Calculated properties

reduced-density amorphous InGaZnO4 (ρ = 4.75 g cm⁻³), O atom (bonded to 2 Ga and 1 Zn; 3.16 Å from the defect) at an O vacancy holding one H (charge -1; as H on metal; the missing O was bonded to 2 In and 1 Ga; nearest metals Ga at 1.9 Å, In at 2.0 Å, In at 2.2 Å, Zn at 3.3 Å and Zn at 3.4 Å) by r²SCAN (remark: such values missed their lab check; a learned potential made the glass; the structure isn't a minimum in HSE06; metals trap two of the electrons, and in HSE06 such forms are almost never as stable as charge +1) => oxygen-17 quadrupolar coupling C_Q 5.90 MHz, ηQ 0.55
fluorosilicate glass (SiOF) with 7% F (modelled as Si36F8O68), one H2O molecule, at one cell's bottleneck, in a ring of 10 Si and 10 O atoms, centred 2.37 Å from the nearest atom of the undisturbed glass, closest contact H to F 1.80 Å by r2SCAN+rVV10 (remark: the glass is a bond-switching model) => jump length across the barrier 3.3 angstrom, maximum net host-atom displacement Δr_max for the jump 0.3 angstrom, single-jump Ea from the less stable side (coarser settings) 0.17 eV, diffusion barrier of that individual hop from its more stable site, with coarser settings 0.20 eV
cleavage of the Si–O bond by HF in water for the Si(OSiH3)F2-OSiH3 cluster model of SiO2, 1 further explicit water, etchant at 1 mol/L, associative path by PBE0-D3(BJ)/SMD//B3LYP-D4 (remark: this method missed its lab check; the change with temperature is unreliable) => log10 of the pseudo-first-order Eyring rate constant per bond in s⁻¹ at 80 °C and 1 mol/L etchant 3.4
hydroxylated wurtzite ZnO(0001) (5.6 bridging OH nm⁻²), reaction O-InMe2* + H2O → O-InMe(OH)* + CH4 (co-reactant's ligand exchange; following O-H* + InMe3 → O-InMe2* + CH4; the grafted In is bonded to one O and one OH of the surface), 1.08 nm² simulation cell by r2SCAN+rVV10 (remark: the polar slab has an unscreened field) => bond distance of the new In-O bond in the product state 2.19 angstrom
a-SiO2 on a-InGaZnO4, Si atom (bonded to 1 F at 1.58 Å and 3 O at 1.58 to 1.66 Å; bonded to the added F; 1.5 Å into the amorphous SiO2 from the interface) at an O vacancy with added F (charge +1; 2.1 Å into the amorphous SiO2 from the interface) in a stack by r2SCAN ΔSCF on HSE06 geometries (remark: atoms' shifts narrowly missed their lab check; one small model of the interface; includes a wider rearrangement of the stack; atoms move off their sites; the frozen core made Si's shifts 12% too large in test molecules) => Si 2p core-level shift with respect to the mean binding energy in the interior of a-SiO2 without the defect 0.35 eV
gas-phase reaction H2O + cyclo[OSiH2OSiH2] → HOSiH2OSiH2OH, second reactant: a molecular model of a siloxane ring of two Si; surface modeled: silica by CCSD(T)//ωB97X-D3(BJ) (remark: not checked against measurements) => ΔrH(298 K) -124.0 kJ mol⁻¹
reaction MnH(CO)4(g) + e⁻ → MnH(CO)3⁻(g) + CO(g) by B2GP-PLYP-D3(BJ)//ωB97X-D3(BJ) (remark: not checked against measurements; the double hybrid and the other functionals disagree) => thermodynamic threshold energy at 0 K 1.24 eV
Cu in Fm-3m, uniaxial tension along [100] superimposed on a constant hydrostatic tensile stress of 2 GPa, other stress components relaxed, stress and strain relative to the hydrostatic state by r²SCAN (remark: past the first instability in r2SCAN) => lowest phonon frequency at 12.5% tensile strain (small-supercell wavevectors, translational modes excluded, negative if imaginary) 1.69 THz, lowest phonon frequency at 15% tensile strain (small-supercell wavevectors, translational modes excluded, negative if imaginary) 1.21 THz, lowest phonon frequency at 22.5% tensile strain (small-supercell wavevectors, translational modes excluded, negative if imaginary) -1.46 THz, lowest phonon frequency at 30% tensile strain (small-supercell wavevectors, translational modes excluded, negative if imaginary) -2.15 THz
monoclinic HfO2, tin substitutional on hafnium, lowest-energy configuration for each charge state by HSE (remark: it may have changed its form; not checked against measurements) => ε(0/-2) − E_VBM at -2% biaxial (001) strain 4.841 eV
R-type MoSe2/WSe2 heterobilayer (MoSe2 on top) with AbA BcB stacking, sites lettered from the bottom, anions in capitals, strained to a common lattice, in an applied vertical field D/ε0, positive upward, atoms held fixed, steps are vacuum above minus below, without the applied field's own drop by rev-vdW-DF2 (remark: not checked against measurements) => ΔV at D/ε0 = 2 V/nm 2176.5 mV
N2 interstitial in amorphous Ga2O3, site beside a cavity, molecular N2 when q = 0, no metal–N bond at either end, n-type limit with EF at the CBM, vs. N2 gas by HSE06 (relaxed in HSE06) (remark: a learned potential made the glass; not checked against measurements; without dispersion; one site in one model) => defect formation energy, q = 0 1.51 eV
CHCHCCCHCHC(ads) → CCHCHC(ads) + CHCHC(ads) on Ir(211) by r2SCAN+rVV10//rev-vdW-DF2 (remark: not checked against measurements) => surface reaction energy ΔE, each adsorbate in its own cell -0.88 eV
HfO2 (polar orthorhombic Pca2₁) doped with Ba on 3.12% of the cation sublattice and charge-balanced by vacancies on 1.56% of O sites, (111) film, -3% biaxial strain, Hf31BaO63 SQS cell, homogeneous polarization switching via Pbcm with O crossing the cation planes by r2SCAN+rVV10 (remark: this method missed its lab check; real films switch at far lower fields) => intrinsic coercive field from the maximum slope of the switching path, forward 17.2 MV/cm, homogeneous-switching coercive field from the path's steepest slope, backward 20.2 MV/cm
δ-phase ZnCl2(100), top Zn atom (originally bonded to 4 Cl) carrying 1 en (en = ethylenediamine), in-plane supercell area: 1.82 nm2 by r2SCAN+rVV10 => atoms-in-molecules (AIM) Bader charge of Zn 1.24 e, total Bader charge of the ligands 0.24 e, outward shift of the Zn atom 0.92 angstrom, minimum Zn-surface bond length 2.39 angstrom, number of remaining Zn–surface bonds 4
wurtzite GaN, mercury substitutional on gallium, overall spin moment 1 μB when the defect charge is 0, 0 μB when it is -1 by r²SCAN (remark: such barriers missed their lab check, and real ones can be far lower) => height of the crossing point above the initial-state minimum in the configuration coordinate diagram, electron capture at q = 0 1.71 eV
CH3CH adsorbed on the Si-terminated Mo5Si3(110) surface by rev-vdW-DF2 => sum of net atomic Bader charges over the adsorbate -1.17 e, adsorption-induced work function change at a coverage of one adsorbate per 1.01 nm² -0.39 eV, highest harmonic wavenumber of the adsorbate 2993 cm⁻¹
orthorhombic IrSi by RPBE//rev-vdW-DF2 (remark: has imaginary modes) => formation energy -0.67 eV atom⁻¹; vs experimental value: formation enthalpy -128 kJ/mol (298 K)
Si(110), with one H on each top Si atom, reaction SiH3Me → SiH2Me* + H* (opening one of the surface's Si-Si bonds; SiH3Me = methylsilane), 1.25 nm² cell, gas at 10 Pa by transition-state theory on optB88-vdW//r2SCAN+rVV10 (remark: r2SCAN+rVV10 missed its lab check on sticking probabilities; with estimated vibrations) => log10 of the first-order rate constant for reaction of the adsorbed species, in s⁻¹, at 250 °C -13.2
H diffusion toward the bulk at the Si-terminated (111) surface of C54 TiSi2, axes a < b < c, the most weakly bound atom of an adsorbed layer of 10.3 H atoms/nm² (7 per cell), with the others left on the surface, from its most stable site on the surface to that up to 2.15 Å deep by r2SCAN+rVV10 on rescaled rev-vdW-DF2 geometries (remark: not checked against measurements; the clean surface is partly reconstructed; the shallow and deep sites lie at nearly one depth; the layer reconstructs the surface, and other reconstructions may be lower) => ZPE-uncorrected overall barrier 1.15 eV
the reaction SiH3* → SiH2* + H* on Ni/Si-terminated NiSi(111) by r2SCAN+rVV10//rev-vdW-DF2 (remark: the same calculation in rev-vdW-DF2 missed its lab check) => energy barrier for the surface reaction from the adsorbed initial state 0.31 eV
SiMe3(NHSiMe3) adsorbed on bare Ge(100), with buckled dimers (p(2×2)), coverage 0.78 per nm², intact by RPBE-D3//r2SCAN+rVV10 (remark: the same calculation in r2SCAN+rVV10 missed its lab check) => E_ads (negative for stable adsorption) -0.47 eV
amorphous mixed oxide of indium, gallium and zinc in the atomic proportions 1:2:1, O atom (bonded to 1 In, 1 Ga and 2 Zn; 2.28 Å from the defect) at an O vacancy holding two H (charge +2; as one H on metal and a hydroxyl; the missing O was bonded to 1 Ga and 3 Zn; nearest metals Zn at 1.8 Å, Zn at 1.9 Å, Zn at 2.1 Å, Ga at 2.4 Å and In at 3.4 Å) by r²SCAN (remark: such values missed their lab check; a learned potential made the glass) => oxygen-17 quadrupolar coupling C_Q -2.38 MHz, ηQ 0.79
the aqueous cleavage of the Ge-Ge bond of Ge(GeH3)2(OH)-GeH3 (a cluster model of germanium) by F⁻, 3 further explicit waters, etchant at 1 mol/L, direct path with no adduct by LC-ωPBE-D3(BJ)/SMD//B3LYP-D4 (remark: this method missed its lab check) => free energy of the pre-reaction complex with respect to the isolated reactants at 25 °C 29.3 kJ mol⁻¹, ΔG(INT) relative to isolated reactants (bond cleaved, new group on central atom, T = 25 °C) 132.0 kJ mol⁻¹, relative Gibbs energy of TS2 (hydrogen transfer, 25 °C, separated reactants as zero) 143.0 kJ mol⁻¹, relative free energy of the product complex (PC) at 25 °C, with the sum of the isolated reactants set to zero 61.9 kJ mol⁻¹
extra H atom at an interstitial site near the amorphous HfO2/amorphous SiO2 interface, distance to interface 2 = 4.0 Å, in a-SiO2, CN(O) = 1 at q = +1, CN(Si) = 1 at q = -1 by HSE (remark: one site in one model; its depth differs with its charge) => net magnetic moment (spin only) in charge state -1 0.00 μB, minimum bond length at the H atom (H–Si bond), charge state -1 1.461 angstrom, IAO partial charge on H (charge state -1) -0.18 e